Crystal & Case & Functional & Remark & E_TS relative to neutral site + H₂O(g) [eV] \\
\hline
oxygen vacancy near the GeO₂/Ge(001) interface & 2.1 Å into the amorphous GeO2 from interface 1, total charge 0, reaction: Ge-Ge + H2O → Ge-OH + H-Ge & RPBE & one path at one site in one model; r2SCAN's zero-point terms may not suit the hybrids; not checked against measurements & 2.18 \\
oxygen vacancy near the SiO₂/Ge(001) interface & 0.5 Å into the amorphous SiO2 from interface 1, total charge 0, reaction: Si-Ge + H2O → Si-OH + H-Ge & r2SCAN & one path at one site in one model; may include a change elsewhere in the stack; more than one step, with one saddle converged; not checked against measurements & 0.62 \\
intact Si–O bond near the interface between Si₄O₅N₂ and Si(001) & 1.4 Å into the amorphous Si4O5N2 from interface 1, total charge 0, reaction: among the atoms of Si-O + H2O, a step that breaks O-H and forms Si-O and O-H & HSE06 & one path at one site in one model; a more direct path may be much lower; an end point may not be fully relaxed; not checked against measurements & 1.76 \\